{"compound": "Na2Al2As3", "space_group": "P21/c", "method": "r2SCAN shifted to the HSE06 gap", "n(0)": 2.80, "optical dielectric constant": 7.82, "RI at 589 nm": 3.18, "long-wavelength Δn": 0.228, "birefringence (λ = 589 nm)": 0.284, "optical absorption edge at 1 μm⁻¹ (direct transitions only) [eV]": 1.96}